DFT results

A S vacancy adjacent to an Ag-for-Zn substitution in zincblende ZnS (charge +1, atom: Ag with 3 S at 2.42 Å, part of the defect) was studied in PBEsol ΔSCF on r2SCAN geometries (remark: such values missed their lab check, which had only other elements), where its core-level Ag 3d binding-energy shift (relative to Ag on Zn's site at charge -1) equals 1.21 eV.